First-principles data

## hexabromodisilane (C2/m)
r²SCAN+rVV10 results
distance to the convex hull: 5 meV/atom
atomisation energy per atom: 3.14 eV atom⁻¹
crystallographic density Dx: 3.36 g/cm³

## ZnUSbO6 (P-31c)
r²SCAN+U results
mean Bader effective charge QB of Zn: 1.40 e
mean Bader effective charge QB of U: 2.96 e
mean Bader effective charge QB of Sb: 3.08 e
mean Bader effective charge QB of O: -1.24 e

## Sr3Si5 (Cmcm)
r2SCAN meta-GGA results
N_4d(EF) of Sr in states/(eV·Sr atom): 0.41
N_3p(EF) of Si in states/(eV·Si atom): 0.32

## Fe5Al6 (Immm)
r2SCAN meta-GGA results
magnetic moment: 0.00 μB per atom

## Pd6GeBi2 (Immm)
r2SCAN meta-GGA results
principal EFG component Vzz at the Ge site: 3.73 ×10²¹ V/m²
ηQ(Ge): 0.98
magnitude of the Ge quadrupole coupling constant: 17.7 MHz
frequency of the uppermost Ge NQR line: 2.70 MHz
principal EFG component Vzz at the Bi site: -27.1 ×10²¹ V/m²
ηQ(Bi): 0.95

## Co1 K2 O6 Se2 (C2/m)
r²SCAN+U results
elastic stiffness C11: 135 GPa
elastic stiffness C12: 50.1 GPa
elastic stiffness C13: 24.7 GPa
elastic stiffness C22: 143 GPa
elastic stiffness C23: 24.6 GPa
elastic stiffness C33: 88.7 GPa

## Au3 Bi1 La1 (Cmcm)
r2SCAN meta-GGA results
bulk resistivity times mean free path along the axis where the product is largest: 42.3 ×10⁻¹⁶ Ω m²

## C6H16CdN2O11 (C2/c)
r²SCAN+rVV10 results
rigidity modulus: 10.1 GPa
Young's modulus: 26.2 GPa
Poisson ratio: 0.30
crystallographic density Dx: 2.18 g/cm³
bulk modulus (K): 18.8 GPa
universal elastic anisotropy index: 1.0

## Ce3 Na4 S8 Tb1 (R-3m)
r2SCAN meta-GGA results
magnetic moment at the cerium sites with the 4f moments of terbium omitted: 0.99 Bohr magnetons

## ordered Zr0.5Ti1.5CS (P3m1)
r2SCAN meta-GGA results
bulk resistivity times mean free path along the axis where the product is largest: 48.6 ×10⁻¹⁶ Ω m²

## Au1 Bi2 (Pa-3)
r²SCAN+rVV10 results
N_5d(EF) of Au in states/(eV·Au atom): 0.13
N_6s(EF) of Bi in states/(eV·Bi atom): 0.038
N_6p(EF) of Bi in states/(eV·Bi atom): 0.54

## Cs2AuPS4 (Pbcm)
r²SCAN+rVV10 results
Pugh's ratio B/G: 2.72
longitudinal sound velocity: 2.52 km s⁻¹
transverse sound velocity: 1.25 km s⁻¹
average acoustic velocity: 1.40 km s⁻¹
θ_Debye: 134 K
κ_min: 0.29 W/mK

## NaCm(SeO4)2 (P-1)
r2SCAN meta-GGA results
enthalpy of formation: -1.62 eV atom⁻¹

## LaPdGa (P-62m)
r2SCAN meta-GGA results
nearest-neighbour Pd–Ga distance: 2.69 Å
nearest-neighbour La–Pd distance: 3.05 Å

## Ca1 Ge3 La1 (Cmcm)
r2SCAN meta-GGA results
N_3d(EF) of Ca in states/(eV·Ca atom): 0.32
N_5d(EF) of La in states/(eV·La atom): 0.47
N_4f(EF) of La in states/(eV·La atom): 0.13
N_4s(EF) of Ge in states/(eV·Ge atom): 0.035
N_4p(EF) of Ge in states/(eV·Ge atom): 0.24

## MnTiS4 (P2/m)
r²SCAN+rVV10 results
mh* (3° from a): 0.17 m_0
mh* along b: 0.31 m_0
hole mass 3° off the ab-plane normal: 5.1 m_0

## In2 Ru1 Y6 (Pmm2)
r2SCAN meta-GGA results
V/N: 27.9 Å^3/atom

## Bi14 Rh3 (Fddd)
r²SCAN+rVV10 results
DOS at the Fermi level: 0.43 per eV per atom

## Ag1 As2 Cu1 Sr1 (P4/nmm)
r2SCAN meta-GGA results
magnitude of the Cu quadrupole coupling constant: 4.36 MHz
frequency of the uppermost Cu NQR line: 2.18 MHz
principal EFG component Vzz at the Ag site: -8.25 ×10²¹ V/m²
ηQ(Ag): 0.00

## Ir1 La1 O6 Sc1 (P-31c)
r2SCAN meta-GGA results
bulk elastic modulus: 137 GPa

## Ca2 Mn1 O6 Sb1 (P-1)
r²SCAN+U results
elastic stiffness C11: 250 GPa
elastic stiffness C12: 103 GPa
elastic stiffness C13: 99.5 GPa
elastic stiffness C22: 260 GPa
elastic stiffness C23: 101 GPa
elastic stiffness C33: 301 GPa

## Ce1 K1 O12 P4 (P21/c)
r²SCAN+U results
electron occupation of the 3p subshell per phosphorus atom: 1.0
barycentre of the filled part of the P 3p band referenced to the valence band edge Ev: -7.58 eV
electron occupation of the 2p subshell per oxygen atom: 4.8
barycentre of the filled part of the O 2p band referenced to the valence band edge Ev: -5.23 eV

## Ti1 V1 W1 (P-1)
r2SCAN meta-GGA results
dNN(V–V): 2.51 Å
nearest-neighbour V–W distance: 2.61 Å
dNN(Ti–Ti): 2.72 Å

## Au1 Pd6 Zn1 (C2/m)
r2SCAN meta-GGA results
bulk elastic modulus: 174 GPa

## Ba1 O3 Pd1 (P63mc)
r2SCAN meta-GGA results
V/N: 15.1 Å^3/atom

## In3 Pt2 Rh1 Y3 (P-62m)
r2SCAN meta-GGA results
enthalpy of formation: -1.04 eV atom⁻¹

## Cs3NaBe2Cl8 (P-3m1)
r²SCAN+rVV10 results
V/N: 28.2 Å^3/atom

## Ni2 S4 Sr1 (P21/m)
r2SCAN meta-GGA results
hydrostatic pressure coefficient of the energy gap: 7.2 meV/GPa
calculated volume deformation potential of the band gap aV: -0.42 eV
calculated dE_g^dir/d ln V: 0.20 eV
bulk modulus (K): 58.2 GPa

## SrPt3 (R-3m)
r2SCAN meta-GGA results
real dielectric function ε1(633 nm): -8.5
optical dielectric constant (imaginary part, 633 nm): 23

## WMoSi4 (C2/m)
r2SCAN meta-GGA results
elastic stiffness C44: 211 GPa
elastic stiffness C55: 209 GPa
elastic stiffness C66: 216 GPa
elastic stiffness C15: 13.7 GPa
elastic stiffness C25: -7.3 GPa
elastic stiffness C35: 29.7 GPa

## Al2 Ca1 Pt2 (I4/mmm)
r2SCAN meta-GGA results
imaginary part of the interband dielectric function at 0.5 eV: 65
imaginary part of the interband dielectric function at 0.75 eV: 38
imaginary part of the interband dielectric function at 1 eV: 33
imaginary part of the interband dielectric function at 1.25 eV: 28
imaginary part of the interband dielectric function at 1.5 eV: 24
imaginary part of the interband dielectric function at 2 eV: 12

## Cu5 Ga1 (C2/m)
r2SCAN meta-GGA results
Drude plasma energy ħΩ_p: 8.54 eV
√⟨v_F²⟩: 10.7 ×10⁵ m/s
product of electrical resistivity ρ and carrier mean free path λ: 7.39 ×10⁻¹⁶ Ω m²
plasma frequency along the direction where it is lowest: 8.31 eV
largest principal plasma frequency: 8.69 eV
resistivity–mean free path product along the best axis: 7.15 ×10⁻¹⁶ Ω m²